compound, space group, functional, electron effective mass [electron masses]
Cd2Hf2(CN2)3N2, R-3m, "r²SCAN, without spin-orbit coupling, over all directions", 0.87